Computed values

HSE06 on r²SCAN geometries predicts that an O atom (bonded to 2 In and 1 Ga; 2.58 Å from the defect) at two interstitial H from a split H2 (charge 0; as one H on metal and a hydroxyl; the metals nearest to either H are In at 1.8 Å, Ga at 2.6 Å, In at 2.7 Å, In at 2.7 Å and In at 2.8 Å) in amorphous In-Ga oxide (In:Ga = 2:1) (remark: such values missed their lab check; a learned potential made the glass) has a ¹⁷O quadrupole coupling constant (C_Q) of 4.75 MHz.